{"formula": "Sb2SeS2", "sg": "Pnma", "case": "Se vacancy, at the chemical potential limit most favorable to the defect", "xc": "r2SCAN+rVV10 with HSE06 band edges", "remark": "further charges may be stable; By its imaginary polar vibration the perfect crystal would distort at 0 K, and these numbers are for the undistorted form", "ΔHf (EF = E_VBM + Eg/2) [eV]": 0.93}
{"formula": "defect chalcopyrite zinc thiogallate", "case": "Ga vacancy, 2b position, fractional coordinates 0, 0, 0.5, optimal growth conditions for forming the defect", "xc": "r2SCAN with HSE06 band edges", "remark": "further charges may be stable", "ΔHf (EF = E_VBM + Eg/2) [eV]": 2.73}
{"formula": "Ba6Te3SeS2", "sg": "C2/m", "case": "La on Ba's site, site 4i at 0.24 0 0.73, in the growth that favours it most", "xc": "r2SCAN+rVV10 with HSE06 band edges", "ΔHf (EF = E_VBM + Eg/2) [eV]": -0.52}
{"formula": "Ca3Ga2N4", "sg": "C2/c", "case": "Ga-on-N antisite, Wyckoff site 8f, x = 0.12, y = 0.33, z = 0.02, optimal growth conditions for forming this defect", "xc": "r2SCAN with HSE06 band edges", "remark": "further charges may be stable", "ΔHf (EF = E_VBM + Eg/2) [eV]": 4.45}